Calculations on ScBN2 (R32) (on the lattice of AlBN2) with rev-vdW-DF2 yield a mean distance to the nearest neighbour of 1.583 Å and a mean distance from the Sc site to its 3 nearest neighbours of 1.999 Å.